Simulation summary

When a surface Mo atom (bonded to O and 10 Mo, and to O of the adsorbate; 1.1 Å below the adsorbate-free surface's top heavy atom) beside reacted CF3COOH (split into C2F3O2 (on Mo) and H (on Mo)) on Mo(110), with half a layer of O in threefold hollows (2×1) (coverage 0.89 per nm²) is calculated with RPBE ΔSCF on r²SCAN+rVV10 geometries (remark: its lab check passed, but had no case like this; other products may be lower), the core-level Mo 3d5/2 binding energy (from the Fermi level, calibrated to one measured line) is 228.19 eV and the core-level Mo 3d5/2 binding-energy shift (relative to the substrate's own line) is 0.30 eV.